Calculated properties

formula  symmetry  case  functional  formation energy with Fermi level at valence band top (charge +1) [eV]  formation energy with Fermi level at valence band top (charge -1) [eV]
Cu2SiSe3  Cc  interstitial H, in the growth that favours it most  r2SCAN with HSE06 band edges  1.22  2.08